When BaV4P4 in Cmce is calculated with GGA-PBE, the largest spin moment on one atom is 1.770 μB. We ran DFT-LDA on Y₂HfSiO₇ in Cm and found that its shortest distance from Si to its first shell of neighbours is 1.630 Å and its longest distance from Si to its first shell of neighbours is 1.668 Å. We ran HSE06@PBE on ordered Hf₀.₅Zr₀.₅O₂ in Pc ([010] axis strained uniaxially by +1%) and found that its computed smallest direct gap is 6.213 eV. When Na₆BiAs in P4/mmm is calculated with MACE-MPA-0 (machine-learned potential), the volume is 25.6 Å³ per atom. When ordered In₀.₅Ga₀.₅N in Cm is calculated with GGA-PBEsol, the volume is 13.3 Å³ per atom. We ran GGA-PBE on WPt₃ in I4/mmm and found that its density of states within about 0.2 eV of the Fermi level is 0.716 states/eV per atom and its mean Fermi velocity is 4.115 10⁵ m/s. We ran SevenNet-0 (machine-learned potential) on LaH₂F in P6/mmm ([112̄0] axis strained by +1.6%, remaining dimensions unchanged) and found that its lowest optical phonon at the zone centre (negative if imaginary) is 65.85 cm⁻¹. We ran GGA-PBE on BaAl₂SnO₆ in P4/mmm (P = 16 GPa) (remark: doubtful) and found that its density of states within about 0.2 eV of the Fermi level is 0.074 states/eV per atom. When Ge₃Si₂C in P3m1 (-0.5% (0001) biaxial strain) is calculated with SCAN, the density of states within about 0.2 eV of the Fermi level is 0.074 states/eV per atom. We ran r²SCAN on ordered ZnS₀.₅Se₀.₅ in R3m and found that its computed band gap is 2.09 eV. We ran GGA-PBEsol on Cd₂SiMoO₇ in Cm and found that its static dielectric constant is 10.8. When TaAl₅ in P6₃22 is calculated with r²SCAN, the volume is 15.9 Å³ per atom. We ran PBE+D3 on LiPSe₂ in Cc (in the unit cell of LiAsSe₂) and found that its computed band gap is 1.03 eV. We ran DFT-LDA on Pb₄S₂SeTe in C2/m and found that its formation energy is -0.61 eV per atom. When stannite Cu₂FeSnS₄ is calculated with r²SCAN, the net magnetic moment is 0.50 μB per atom. When AgCu₁₁Al₄ in P4̄m2 (P = 3 GPa) is calculated with GGA-PBE, the change in volume is -2.213 %.